MnAuHg in P4mm by r2SCAN -> maximum local moment m$_{max}$ 4.23 Bohr magnetons, J$_s$ 0.00 T, spin polarization ratio at the Fermi energy (absolute value) 5 %, min(E$_{non}$-FM) − E$_{FM}$ -54 meV per magnetic atom
Ta2SiTe2Se2 in P21/c by r²SCAN+rVV10 -> mean atomic volume 24.4 Å3/atom
Cs9K3Mn2W4O24 in P-1 by r²SCAN+U (remark: the magnetic order is undecided) -> net spin moment 0.05 μB/atom
LiCu$_4$Mg$_9$BeAl$_5$Te$_{20}$ in I-4 by the study of doping limits (r²SCAN+rVV10, against HSE06's band edges) -> E$_{CBM}$ − E$_{pin}$ for n-type doping 1.43 eV, p-type doping limit above the VBM 0.63 eV, lower of the n-type and p-type doping limits 0.63 eV
GaHf$_6$N$_3$ in P2$_1$/m by r2SCAN -> mass density 12.85 g/cm3, decomposition energy (negative if stable) 104 meV per atom, cohesive energy per atom 6.80 eV/atom, electronic density of states at the Fermi level N(E$_F$) 0.44 per eV per atom
CsTh$_2$As$_2$P in P3m1 by r²SCAN+rVV10 -> mass density 6.73 g/cm3, decomposition energy (negative if stable) 22 meV per atom, cohesive energy per atom 5.17 eV/atom
ScIrO$_3$ in R-3 by HSE06 -> calculated electronic band gap 3.35 eV
Sc$_5$Zr$_2$B$_{13}$ in Pm by r2SCAN -> net spin moment 0.00 μB/atom
Cd$_2$TiTe$_4$ in I-4, (101)-oriented surface by r²SCAN+rVV10 (remark: may be polar) -> E$_{surf}$ 0.39 J/m²
face-centered cubic protactinium metal, without spin polarization by r2SCAN -> enthalpy of formation 0.03 eV/atom
SrCu$_9$Si$_4$ in I4/mcm, (213)-oriented surface by r2SCAN -> E$_{surf}$ 1.54 J/m²
Mo$_5$B$_5$Sb in Cmmm, (010)-oriented surface by the study of adsorption in HSE06+D4 (starting from r²SCAN's structures) -> ΔE$_{ads}$ of O (HSE06-D4) 1.21 eV
RuTeS in P2$_1$3, (110)-oriented surface by r²SCAN+rVV10 -> E$_{surf}$ 1.45 J/m²
Tl$_2$SnO$_3$ in Cmcm by r2SCAN -> mass density 8.61 g/cm3, decomposition energy (negative if stable) 149 meV per atom, cohesive energy per atom 3.80 eV/atom
Cu$_3$AsS$_4$ in P-43m by HSE06+D3 -> enthalpy of formation -0.25 eV/atom; vs expt.: Cu3AsS4 (enargite, Pmn21): formation enthalpy -179 kJ/mol, or -0.2319 eV/atom (298.15 K)
Ir$_3$Cu$_2$Ga$_7$ in R3m, without spin polarization by r2SCAN -> mean atomic volume 15.2 Å3/atom